Calculated properties

With r2SCAN, we obtain for CsLiCeO3 (space group Cmcm) a hole mass (along c) of 0.74 m_e and a hole mass (along a) of 5.2 m_e.
With r2SCAN, we obtain for rhombohedral Na₄InRh₃O₈ (space group R-3m) a hole mass (in the ab plane) of 2.7 m_e and a hole mass (along c) of 6.8 m_e.
Calculations on orthorhombic LiScHfO₄ (space group Imma) with r2SCAN yield a hole mass (along a) of 2.1 m_e, a hole mass (along c) of 4.1 m_e and a hole mass (along b) of 5.9 m_e.
Calculations on monoclinic K₂Cr₂O₇ (potassium dichromate) (space group C2/c) with r2SCAN yield a hole mass (along b) of 9.3 m_e, a hole mass (along c) of 16 m_e and a hole mass (along a) of 46 m_e.
With r2SCAN, we obtain for monoclinic KFePd₃O₈ (space group Cm) a hole mass (along b) of 1.6 m_e and a hole mass (at 3° from the normal to the bc plane) of 18 m_e.
Calculations on triclinic C₂₂H₁₈CuN₂O₁₈Yb₂ (space group P-1) with r2SCAN+rVV10 yield a hole mass (at 14° from b) of 17 m_e and a hole mass (at 15° from the normal to the bc plane) of 38 m_e.
Calculations on In2GaI3 (space group Immm) with r2SCAN+rVV10 yield a hole mass (along a) of 0.23 m_e, a hole mass (along b) of 0.25 m_e and a hole mass (along c) of 0.30 m_e.
Calculations on C18H16N2PtS2 (space group Cc) with r2SCAN+rVV10 yield a hole mass (at 8° from the normal to the bc plane) of 12 m_e and a hole mass (at 8° from c) of 36 m_e.
With r2SCAN+rVV10, we obtain for orthorhombic CuP₄Se₃I (space group Cmce) a hole mass (along a) of 0.75 m_e, a hole mass (along b) of 2.0 m_e and a hole mass (along c) of 2.2 m_e.
Calculations on tetragonal RbK₂VO₄ (space group I-42m) with r2SCAN yield a hole mass (in the ab plane) of 4.8 m_e.
Calculations on CsTl2Sb2Cl9 (space group P-3m1) with r2SCAN+rVV10 yield a hole mass (in the ab plane) of 1.2 m_e and a hole mass (along c) of 0.39 m_e.
Calculations on triclinic Ca₂TiMoO₆ (space group P-1) with r2SCAN+U yield a hole mass (at 6° from [1−10]) of 3.0 m_e, a hole mass (at 4° from [110]) of 3.7 m_e and a hole mass (along c) of 7.2 m_e.
With r2SCAN+rVV10, we obtain for monoclinic Tl₂TbYS₄ (space group P2/m) a hole mass (normal to the ab plane) of 0.20 m_e, a hole mass (along b) of 0.59 m_e and a hole mass (along a) of 0.59 m_e.
With r2SCAN+rVV10, we obtain for rhombohedral Ba₈RhAs₃Br₄ (space group R-3m) a hole mass (in the ab plane) of 4.3 m_e and a hole mass (along c) of 6.8 m_e.
With r2SCAN+rVV10, we obtain for monoclinic Na₂Cd₃Cl₈ (space group C2/m) a hole mass (at 2° from a) of 2.0 m_e, a hole mass (along b) of 3.5 m_e and a hole mass (at 2° from the normal to the ab plane) of 11 m_e.
Calculations on monoclinic Na₂MgThTe₄ (space group P2/m) with r2SCAN+rVV10 yield a hole mass (at 8° from a) of 0.39 m_e, a hole mass (along b) of 2.3 m_e and a hole mass (at 8° from the normal to the ab plane) of 2.8 m_e.